* BaPb4Te5 (Immm): r2SCAN energy of formation -0.8 eV per atom
* rhombohedral tin carbide (SnC) (R3m): r²SCAN50 computed smallest direct gap 4.279 eV